DFT results

compound	symmetry	system	theory	result
tetragonal Ti5MoMn4	No. 123	-	r²SCAN with spin–orbit coupling	magnetocrystalline anisotropy constant -0.12 MJ/m³; magneto-crystalline anisotropy energy E_MCA -0.029 meV per magnetic atom
hexagonal La6IrSn2	No. 189	-	DFT (r2SCAN)	Ir-site Vzz 18.0 ×10²¹ V/m²; ηQ(Ir) 0.07; magnitude of CQ(Ir) 355 MHz; highest zero-field quadrupole resonance frequency of the Ir nuclei 178 MHz; Sn-site Vzz 2.18 ×10²¹ V/m²; ηQ(Sn) 0.47
C15 HoIr2	-	193Ir Mössbauer spectrum	DFT (r2SCAN)	quadrupole splitting ΔEQ of Ir -3.43 mm/s; Ir-site Vzz -22.2 ×10²¹ V/m²; ηQ(Ir) 0.00
BiTeBr on BiI3	-	-	HSE06 with a spin-orbit shift	calculated bandgap of the bottom layer 2.035 eV; calculated bandgap of the top layer 1.226 eV